Simulation summary

Q: What does PBEsol0 give for ZrTi2GeO8 (Cmmm)?
A: The computed Eg (direct) is 4.269 eV.

Q: What does hybrid DFT (HSE06) give for chalcopyrite magnesium silicon phosphide (uniaxial ε_[110] = +2%, ε⊥ = 0)?
A: The computed Eg (direct) is 1.989 eV.
In experiments on unstrained MgSiP2 (chalcopyrite, I-42d), the band gap is 2.03 eV (298 K, pseudodirect, E perpendicular to c, photoconductivity).

Task: estimate the AM05 result for Be4Se3O (P-43m).
Answer: computed Eg (direct) 1.620 eV

Q: What does WC give for Mg3BN3 (P4/mmm)?
A: The computed Eg (direct) is 0.534 eV.

Q: What does DFT (r2SCAN) give for Sr2RuH6 (Fm-3m)?
A: The computed Eg (direct) is 2.643 eV.

Task: estimate the TASK result for 10H-silicon carbide (P3m1).
Answer: computed Eg (direct) 3.933 eV
In experiments on SiC (3C, F-43m), the smallest direct gap is 6.0 eV (298 K).

Task: estimate the RS-DDH result for RbIn4I5 (I4/m).
Answer: computed Eg (direct) 2.666 eV

Task: estimate the N12-SX result for Lu3ScS3O4 (Amm2).
Answer: computed Eg (direct) 2.923 eV

Q: What does vdW-DF-C09 give for RbLaS2 (R3m)?
A: The computed Eg (direct) is 2.705 eV.

Q: What does PBEsol+D3 give for CuPt-ordered GaP0.5As0.5?
A: The computed Eg (direct) is 0.987 eV.
When GaP0.5As0.5 (alloy, F-43m) is measured, the smallest direct gap is 2.04 eV (polycrystal, 1e+17 carriers per cm³, 300 K, electroreflectance).

Task: estimate the HISS result for BaAg2TiF8 (P2/m) (at 8 GPa).
Answer: computed Eg (direct) 4.263 eV

Task: estimate the DFT-PBEsol result for Pb5ZnSe6 (C2/m) (with the lattice vectors of Pb5CdSe6).
Answer: computed Eg (direct) 0.736 eV

Q: What does hybrid DFT (HSE06) give for ScCuOSe (P4/nmm) (with the lattice vectors of ScCuOS)?
A: The computed Eg (direct) is 2.759 eV.

Task: estimate the hybrid DFT (HSE06) result for Sc2YGaN4 (C2/m).
Answer: computed Eg (direct) 2.196 eV, hole effective mass (harmonic mean over directions) 0.459 m₀, G_VRH 119.7 GPa, Hill-averaged Young's modulus 298.8 GPa, Poisson's ratio (Hill) 0.248 and aggregate compressional wave velocity VP 8.142 km/s

Task: estimate the DFT-PBEsol result for ordered Hg0.25Mg0.75Se0.25Te0.75 (P3m1).
Answer: computed Eg (direct) 0.618 eV

Q: What does DFT-PBEsol give for LiSc2NbO6 (R3) (+4.5% biaxial strain parallel to (0001), zero out-of-plane strain)?
A: The computed Eg (direct) is 3.697 eV.

Q: What does sX-LDA give for Y2O2S (yttrium oxide sulfide) (P6_3/mmc)?
A: The computed Eg (direct) is 3.625 eV.

Task: estimate the HISS result for Pb2ZnSnS4 (Pmm2) (on the lattice of Pb2CdSnS4).
Answer: computed Eg (direct) 0.347 eV

Task: estimate the HSE06+D3 result for ordered In0.5Al0.5Cl3 (C2) (+1% biaxial strain parallel to (001), zero out-of-plane strain).
Answer: computed Eg (direct) 5.338 eV, total energy per atom referenced to zero strain 0.944 meV atom⁻¹ and average in-plane stress (tensile positive) 0.746 GPa

Task: estimate the r2SCAN+SOC result for In4AlGaP2As4 (Cm).
Answer: computed Eg (direct) 0.543 eV

Q: What does rev-vdW-DF2 give for NbSe2I2 (C2/m)?
A: The computed Eg (direct) is 0.917 eV.

Task: estimate the hybrid DFT (HSE06) result for Al4NSb3 (I-42m) (uniaxial [110] strain of +1.5%).
Answer: computed Eg (direct) 0.883 eV, total energy per atom referenced to zero strain 1.678 meV atom⁻¹ and σ (uniaxial, tension positive) 1.560 GPa

Q: What does SCAN0 give for Ga5AlP4Sb2 (Pmm2)?
A: The computed Eg (direct) is 1.790 eV.

Task: estimate the DFT-PBEsol result for In2AlAsSb2 (I-4m2) (remark: doubtful: the gap is so narrow that the bands may be crossed or inverted).
Answer: computed Eg (direct) 0.033 eV